Computed values

[r²SCAN+rVV10] Y6Zr3N8F2 in P-1: net magnetic moment μ = 0.00 μB per atom
[r2SCAN meta-GGA] Nb-Re-Sn compound Nb3Re2Sn2 in I4/mmm: net magnetic moment μ = 0.00 μB per atom
[r2SCAN meta-GGA] sodium germanide NaGe2 in C2/m: net magnetic moment μ = 0.00 μB per atom
[r²SCAN+rVV10] CaNiBN in P4/nmm: net magnetic moment μ = 0.00 μB per atom
[r²SCAN+U] rubidium molybdenum oxide Rb3MoO5 in I4/mcm (remark: the magnetic order is undecided): net magnetic moment μ = 0.11 μB per atom
[r²SCAN+rVV10] titanium tungsten oxide Ti6WO15 in P21/m: net magnetic moment μ = 0.00 μB per atom
[r2SCAN meta-GGA] zirconium osmium silicide Zr8Os13Si3 in P-3m1 (remark: the magnetic order is undecided): net magnetic moment μ = 0.14 μB per atom
[HSE06 hybrid DFT] calcium magnesium hafnium oxide Ca5MgHfO8 in Immm: net magnetic moment μ = 0.00 μB per atom
[r²SCAN+rVV10] barium gold iodide Ba2AuI3 in P21/m: net magnetic moment μ = 0.00 μB per atom
[r2SCAN meta-GGA] rubidium uranium oxide Rb4U5O15 in P4/mmm: net magnetic moment μ = 0.04 μB per atom
[r2SCAN meta-GGA] lithium tantalum niobium oxide Li8TaNb7O24 in R3: net magnetic moment μ = 0.00 μB per atom
[r2SCAN meta-GGA] thallium scandium zirconium nitride Tl2Sc3Zr2N4 in P-3m1: net magnetic moment μ = 0.00 μB per atom